{"compound": "missing O atom near the interface of amorphous HfO2 with amorphous SiO2", "system": "in the amorphous HfO2, 1.2 Å away from interface 1", "method": "HSE", "remark": "one site in one model; a nearby site is lower; a lower state of another sort isn't counted; a lower structure may be missing; this method missed its lab check", "transition level above valence band of amorphous HfO2 (+2/0) [eV]": 3.84}
{"compound": "an O vacancy near the interface of amorphous HfO2 on amorphous Al2O3", "system": "0.5 Å into the amorphous Al2O3 from interface 2, at a site bonded to 2 Al + 1 Hf", "method": "HISS", "remark": "one site in one model; a metastable level in HSE06; the same calculation in HSE06 missed its lab check", "transition level above valence band of amorphous HfO2 (+1/0) [eV]": 3.45}